Calculated properties

[r2SCAN+D3(BJ)] C₂Cl₄N₃P [Cmcm, No. 63], (001) biaxial strain, ε = +0.5%: volume = 19.5 Å³ per atom